formula & symmetry & method & remark & B/G & longitudinal sound velocity [km s⁻¹] & transverse sound velocity [km s⁻¹] & mean sound velocity v$_m$ [km s⁻¹] & θ$_D$ [K] & κ$_{ph}$,min [W/m·K] \\
\hline
orthorhombic Co1 Ta1 Te4 & Pmn2$_1$ & r2SCAN+rVV10 & metallic, and in good metals electrons carry most of the heat & 1.72 & 2.84 & 1.63 & 1.81 & 183 & 0.39 \\
Ta2Ni4Zn3 & P-3m1 & r2SCAN meta-GGA & metallic, and in good metals electrons carry most of the heat & 4.39 & 4.70 & 1.96 & 2.22 & 282 & 0.87 \\
monoclinic Cu2 Hf1 Se3 & C2/m & r2SCAN meta-GGA & - & 2.06 & 3.52 & 1.91 & 2.13 & 230 & 0.54 \\
orthorhombic Bi2 In1 O7 Ta1 & Imma & r2SCAN meta-GGA & - & 2.21 & 5.38 & 2.86 & 3.19 & 396 & 1.1 \\
cubic Hf1 Ta4 Zr1 & F$\bar{4}$3m & r2SCAN meta-GGA & metallic, and in good metals electrons carry most of the heat & 7.22 & 3.60 & 1.23 & 1.40 & 153 & 0.46 \\
tetragonal Mn2 N2 Ni1 & I4/mmm & r2SCAN meta-GGA & metallic, and in good metals electrons carry most of the heat & 1.71 & 6.88 & 3.94 & 4.38 & 611 & 1.8 \\
MnZnSn4 & I4/mcm & r2SCAN meta-GGA & metallic, and in good metals electrons carry most of the heat & 3.07 & 3.24 & 1.54 & 1.73 & 183 & 0.44 \\
cubic In1 Rh1 Ru1 Zr1 & F$\bar{4}$3m & r2SCAN meta-GGA & metallic, and in good metals electrons carry most of the heat & 2.01 & 5.59 & 3.06 & 3.41 & 397 & 0.99 \\